Calculated properties

According to DFT-PBEsol, Ca2BiInS5 (Cmc2_1, orthorhombic) has a low-frequency dielectric constant of 31.
According to DFT-PBEsol, Rb2TeBr4 (I4/mmm, tetragonal) has a low-frequency dielectric constant of 7.
According to DFT-PBEsol, Na2TaBiO6 (R3, rhombohedral) (+1.6% biaxial strain in the (0001) plane) has a low-frequency dielectric constant of 68.
According to DFT (r2SCAN), In2AlGaS6 (P1, triclinic) has a low-frequency dielectric constant of 9.
According to DFT-PBEsol, Cs4BeSb2 (R-3m) has a low-frequency dielectric constant of 9.
At the PBEsol+D4 level, GaB3N4 (P-43m) shows a low-frequency dielectric constant of 9.
At the DFT (r2SCAN) level, BaMgS2O8 (R-3, rhombohedral) (+1.2% biaxial strain in the (10-10) plane) shows a low-frequency dielectric constant of 8.
According to DFT-PBEsol, Cu3ScIn2O6 (C2/m, monoclinic) (remark: doubtful: it relaxed to a cell whose proportions differ from the given one's by over 8%) has a low-frequency dielectric constant of 11.
According to DFT-PBEsol, MgCdSSe (P3m1, trigonal) (+3% biaxial strain in the (0001) plane, other dimensions held) (remark: doubtful) has a low-frequency dielectric constant of 9.
At the DFT (r2SCAN) level, BaCu2S2 (I4_1/amd, tetragonal) shows a low-frequency dielectric constant of 12.
According to DFT-PBEsol, MoW3N8 (P-6m2, hexagonal) has a low-frequency dielectric constant of 14.
According to DFT-PBEsol, YCN2F (Cmcm) has a low-frequency dielectric constant of 12.
According to DFT-PBEsol, BaSrCa2S4 (Cmmm) has a low-frequency dielectric constant of 17.
At the DFT-PBEsol level, Ba2GeO4 (I4/mmm, tetragonal) shows a low-frequency dielectric constant of 27.
According to DFT (r2SCAN), Th2As2Se (P-3m1, trigonal) (remark: doubtful) has a low-frequency dielectric constant of 39.
According to DFT (r2SCAN), NaCl2F (P4/mmm, tetragonal) (remark: doubtful: two programs disagree under PBEsol) has a low-frequency dielectric constant of 8.